Crystal & Case & Functional & Broken back-bond count per simulation cell \\
\hline
HF-covered hydroxylated monoclinic HfO2(-111) (terminal OH 2.3 nm⁻², bridging OH 2.3 nm⁻², HF 1.5 nm⁻²) & lateral cell area of 1.31 nm² & r2SCAN+rVV10 & 0.0 \\